DFT results

Compound & Case & Method & Remark & E(adsorbed products) − E(separated reactants) [eV] & ΔE, separated reactants → separated products [eV] & Desorption energy of the gaseous by-product [eV] \\
\hline
Si(100)-(2×1) with one Si–NH$_{2}$ and one Si–H per dimer and all Si–NH$_{2}$ sites along the same edge of the row & reaction Si-H* + SiMe3(NMe2) → Si-NMe2* + SiHMe3 (SiMe3(NMe2) = (dimethylamino)trimethylsilane), slab cell with a surface area of 1.18 nm² & rev-vdW-DF2//r²SCAN+rVV10 & not checked against measurements & -0.25 & 0.03 & 0.28 \\